Computed values

Compound	Space group	Theory	Result
Ba<sub>2</sub>Au<sub>2</sub>In	P4/mbm	DFT-r2SCAN	ρλ along the worst axis 22.5 ×10⁻¹⁶ Ω m²
ScHfRh<sub>2</sub>	P4/mmm	DFT-r2SCAN	ρλ along the worst axis 9.25 ×10⁻¹⁶ Ω m²
Pd<sub>2</sub>Pt<sub>3</sub>Cu<sub>4</sub>	C2/m	DFT-r2SCAN	ρλ along the worst axis 16.1 ×10⁻¹⁶ Ω m²
Ti5Co3	P4/mmm	DFT-r2SCAN	ρλ along the worst axis 23.2 ×10⁻¹⁶ Ω m²; degree of transport spin polarisation 19 %
Sc4IrBi	P21/m	DFT-r2SCAN	ρλ along the worst axis 52.3 ×10⁻¹⁶ Ω m²; degree of transport spin polarisation 26 %
Ag3AmS3	R-3	DFT-r2SCAN	ρλ along the worst axis 80.1 ×10⁻¹⁶ Ω m²; degree of transport spin polarisation 100 %
Ca<sub>2</sub>Rh<sub>5</sub>Ge<sub>4</sub>	Fmmm	DFT-r2SCAN	ρλ along the worst axis 46.5 ×10⁻¹⁶ Ω m²
BaCaCuGe3	Fmmm	DFT-r2SCAN	ρλ along the worst axis 112 ×10⁻¹⁶ Ω m²
Y<sub>2</sub>ScZn<sub>2</sub>	P4/mbm	DFT-r2SCAN	ρλ along the worst axis 55.2 ×10⁻¹⁶ Ω m²
Mg<sub>3</sub>PdSn	Pmma	DFT-r2SCAN	ρλ along the worst axis 20.4 ×10⁻¹⁶ Ω m²
Ca3NiIn3Si2	P-62m	DFT-r2SCAN	ρλ along the worst axis 32.3 ×10⁻¹⁶ Ω m²
Ag4PdF5	I4/m	DFT-r2SCAN	ρλ along the worst axis 299 ×10⁻¹⁶ Ω m²
Mg3RuRh2Ga3	P-62m	DFT-r2SCAN	ρλ along the worst axis 18.9 ×10⁻¹⁶ Ω m²
Nb<sub>5</sub>Ir	Cmmm	DFT-r2SCAN	ρλ along the worst axis 15.9 ×10⁻¹⁶ Ω m²
Ti<sub>2</sub>PdSi<sub>2</sub>	P4/mbm	DFT-r2SCAN	ρλ along the worst axis 38.1 ×10⁻¹⁶ Ω m²
W<sub>4</sub>Cr	I4/m	DFT-r2SCAN	ρλ along the worst axis 9.49 ×10⁻¹⁶ Ω m²